At the HSE level, the V_{Sn} defect in cassiterite (tin(IV) oxide) (charge -3, spin 1/2, about C1 symmetry, nucleus: Sn with 6 O at 1.94 to 2.10 Å, 4.74 Å from the atom with the most spin) (remark: the isotropic part lacks core polarization) shows an isotropic ¹¹⁹Sn hyperfine coupling constant A_iso of 12.5 MHz and an axial component b of the tin-119 hyperfine tensor (A∥ = A_iso + 2b) of -1.06 MHz.